[ωB97M-V//ωB97X-D3(BJ)] gas-phase dissociative electron attachment e⁻ + tBuBr → CH3CBr(CH2)CH3 + H⁻, parent molecule: tert-butyl bromide (remark: not checked against measurements): thermochemical reaction threshold ΔE(0 K) = 3.46 eV